Calculated properties

According to r²SCAN on HSE06 geometries, the C_O–C_O center in alpha-quartz SiO2 (charge +1, spin 1/2, about C1 symmetry, nucleus: O with 2 Si at 1.57 to 1.64 Å, 2.98 Å from the atom with the most spin) (remark: this charge is never the stable one) has an eQV_zz/h at the ¹⁷O nucleus of -4.95 MHz and a Voronoi atomic spin population ρ of 0.035 electrons.
At the PBEsol on HSE06 geometries level, Si on Hf's site in HfO2 (Pca21) (charge -1, spin 1/2, about C1 symmetry, nucleus: O with 1 Si at 1.68 Å and 2 Hf at 2.17 to 2.22 Å, 1.68 Å from the atom with the most spin) (remark: the electron may be partly the host's own; the sign means little, as η is near 1) shows an eQV_zz/h at the ¹⁷O nucleus of 3.01 MHz.
According to r²SCAN on HSE06 geometries, Zn on Ga's site in InGaZnO4 (P2/m) (Ga and Zn ordered in rows, charge 0, spin 1/2, about Cs symmetry, nucleus: O with 1 Zn at 2.00 Å and 3 In at 2.16 to 2.17 Å, 2.89 Å from the atom with the most spin, mean of 2 alike) (remark: the sign means little, as η is near 1) has an eQV_zz/h at the ¹⁷O nucleus of -0.70 MHz.
According to r²SCAN on HSE06 geometries, Fe on Sn's site in rutile SnO2 (P42/mnm) (charge -1, spin 5/2, about D2h symmetry, nucleus: O with 3 Sn at 2.05 to 2.07 Å, 4.67 Å from the atom with the most spin, mean of 2 alike) has an eQV_zz/h at the ¹⁷O nucleus of 6.23 MHz and a Voronoi atomic spin population ρ of 0.007 electrons.
According to r²SCAN on HSE06 geometries, the V_Ga–Al_Ga center in beta-Ga2O3 (C2/m) (charge -1, spin 1, on the Ga site with 4 O at a mean 1.84 Å and the Ga site with 4 O at a mean 1.84 Å, about C2h symmetry, nucleus: O with 4 Ga at 1.88 to 2.10 Å, 2.73 Å from the atom with the most spin, mean of 4 alike) has an eQV_zz/h at the ¹⁷O nucleus of -2.15 MHz and a Voronoi atomic spin population ρ of 0.031 electrons.
According to DD-PBE0 on HSE06 geometries, Y_Al in alpha-Al2O3 (charge +1, spin 1/2, about C1 symmetry, nucleus: O with 4 Al at 1.87 to 2.01 Å, 2.49 Å from the atom with the most spin) (remark: the sign means little, as η is near 1) has an eQV_zz/h at the ¹⁷O nucleus of 1.33 MHz.
According to r²SCAN on HSE06 geometries, Al_La in hexagonal La2O3 (P-3m1) (charge +1, spin 1/2, about Cs symmetry, nucleus: O with 5 La at 2.67 to 2.80 Å and 4 O at 2.96 to 3.01 Å, with the most spin) has an eQV_zz/h at the ¹⁷O nucleus of -14.0 MHz and a Voronoi atomic spin population ρ of 0.791 electrons.
According to r²SCAN on HSE06 geometries, S_O in c-In2O3 (charge +1, spin 1/2, about C1 symmetry, nucleus: O with 4 In at 2.23 to 2.34 Å and 1 S at 2.38 Å, 2.38 Å from the atom with the most spin) (remark: this charge is never the stable one) has an eQV_zz/h at the ¹⁷O nucleus of -5.19 MHz and a Voronoi atomic spin population ρ of 0.378 electrons.
According to r²SCAN on HSE06 geometries, Sn_Zr in monoclinic ZrO2 (P21/c) (charge +1, spin 1/2, about C1 symmetry, nucleus: O with 3 Zr at 2.05 to 2.22 Å, 2.65 Å from the atom with the most spin) has an eQV_zz/h at the ¹⁷O nucleus of -2.09 MHz and a Voronoi atomic spin population ρ of 0.108 electrons.
At the r²SCAN on HSE06 geometries level, the V_O–V_Mg center in periclase (MgO) (charge -1, spin 1/2, about C4v symmetry, nucleus: O with 6 Mg at 2.09 to 2.12 Å, 3.59 Å from the atom with the most spin, mean of 4 alike) shows an eQV_zz/h at the ¹⁷O nucleus of 0.03 MHz and a Voronoi atomic spin population ρ of 0.000 electrons.
According to r²SCAN on HSE06 geometries, the V_Si–V_O center in sinoite (Si2N2O) (charge -3, spin 1/2, about C1 symmetry, nucleus: O with 2 Si at 1.63 Å, 3.83 Å from the atom with the most spin) has an eQV_zz/h at the ¹⁷O nucleus of -5.19 MHz and a Voronoi atomic spin population ρ of 0.003 electrons.
According to r²SCAN on HSE06 geometries, La_Zr in ordered Hf0.5Zr0.5O2 (Pc) (polar orthorhombic phase, Hf and Zr in alternate (001) planes, charge +1, spin 1, about C1 symmetry, nucleus: O with 1 O at 2.08 Å, 1 Hf at 2.09 Å, 1 Zr at 2.13 Å and 1 La at 2.31 Å, 5.24 Å from the atom with the most spin) (remark: a lower, rearranged state exists; the defect's images may have set the spin's place) has an eQV_zz/h at the ¹⁷O nucleus of -8.10 MHz and a Voronoi atomic spin population ρ of 0.497 electrons.
At the DD-PBE0 on HSE06 geometries level, the H_i–V_O center in zircon-type HfSiO4 (charge -2, spin 1/2, about C1 symmetry, nucleus: O with 1 Si at 1.72 Å and 2 Hf at 2.09 to 2.21 Å, 3.79 Å from the atom with the most spin) (remark: the sign means little, as η is near 1) shows an eQV_zz/h at the ¹⁷O nucleus of 2.82 MHz.
At the r²SCAN on HSE06 geometries level, Ga_Ti in rutile TiO2 (P42/mnm) (charge 0, spin 1/2, about C1 symmetry, nucleus: O with 3 Ti at 1.92 to 2.01 Å, 2.74 Å from the atom with the most spin, mean of 2 alike) shows an eQV_zz/h at the ¹⁷O nucleus of 1.32 MHz and a Voronoi atomic spin population ρ of 0.026 electrons.
According to r²SCAN on HSE06 geometries, the O_i–Pt_Si center in diamond cubic Si (charge +1, spin 1/2, about Cs symmetry, nucleus: O with 2 Si at 1.61 to 1.62 Å, part of the defect, 2.99 Å from the atom with the most spin) (remark: probably depends on the cell's size) has an eQV_zz/h at the ¹⁷O nucleus of -4.96 MHz and a Voronoi atomic spin population ρ of 0.007 electrons.
At the r²SCAN on HSE06 geometries level, the V_Zn–N_O center in B4 ZnO (charge +1, spin 1, about C1 symmetry, nucleus: O with 4 Zn at 1.94 to 1.98 Å, 3.34 Å from the atom with the most spin) shows an eQV_zz/h at the ¹⁷O nucleus of -0.54 MHz and a Voronoi atomic spin population ρ of 0.017 electrons.